Calculated properties

Task: estimate the DFT-r2SCAN result for the manganese iron nickel arsenide Mn₈Fe₃NiAs₄ (#215) (remark: doubtful: it includes the strain energy of another functional's geometry).
Answer: ΔE_f 0.05 eV/atom

Q: What does AM05 give for Mn at the Si position in K2NiF4-type dicalcium silicate (1 out of 5)?
A: The net spin magnetization integrated over the cell is 3 μB and the maximum atom-resolved spin moment is 2.537 μB.

Task: estimate the DFT-r2SCAN result for Co₁₀Ni₅Pt intermetallic (#71).
Answer: magnetic moment 1.40 μB per atom

Task: estimate the DFT-HSE06 result for Br at the S position in CuBSSe (#24) (1 out of 8).
Answer: calculated width of the largest electronic gap close to E_F 1.479 eV and calculated occupied-unoccupied gap 0.000 eV

Task: estimate the r2SCAN+D3(BJ) result for a neutral vacancy on the Se sublattice (site 4 of 6) in titanium hafnium tantalum selenide TiHfTaSe₆ (#156) (relative to the pure elements, supercell of 36 atoms).
Answer: formation energy E_f 2.60 eV

Task: estimate the DFT-PBEsol result for the yttrium scandium nitride YScN₂ (#47).
Answer: Voigt–Reuss–Hill shear modulus 139.4 GPa, Young's modulus E in the Hill approximation 335.2 GPa, isotropic Poisson ratio (VRH) 0.203, longitudinal wave velocity of the polycrystalline aggregate 8.425 km s⁻¹, transverse sound velocity v_t of the polycrystalline aggregate 5.146 km s⁻¹ and Debye temperature (elastic) 723.8 K

Q: What does HISS give for the (110) surface plane of BaLa₃ intermetallic (#123) (d_slab = 7.9 Å)?
A: The calculated energy band gap is 0.00 eV.

Q: What does WC give for a nanosheet of tantalum tungsten selenide Ta₃WSe₈ (#8) (thickness of 2 layers)?
A: The electronic density of states near the Fermi level (within about 0.2 eV) is 0.478 states/eV per atom.